Computed values

According to DFT-HSE06, Lu1 O9 Sc2 Y3 (No. 156) (at the lattice parameters of La₃LuSc₂O₉) has a calculated smallest direct gap of 5.210 eV.
According to DFT (LDA), NbOI3 (C2) has a calculated smallest direct gap of 0.700 eV.
At the B3LYP level, C2 Hf1 Si1 (No. 186) shows a calculated smallest direct gap of 2.333 eV.
At the SCAN level, K3 O4 Sb1 (No. 218) ((001) biaxial strain, ε = -1.5%) shows a calculated smallest direct gap of 3.298 eV.